First-principles data

r2SCAN+rVV10 gives a molybdenum adatom on tantalum (100) a closest Ta separation at the diffusion saddle point (lowest-barrier hop) of 2.32 angstrom, an adatom height at the transition state of the easiest hop, relative to the clean surface's outermost atom of 1.08 angstrom, a Bader charge in the transition state (TS) of the easiest hop of -0.63 e and a magnitude of the Hirshfeld atomic spin population N↑ − N↓ of the adatom at the easiest hop's saddle point of 0.33 Bohr magnetons.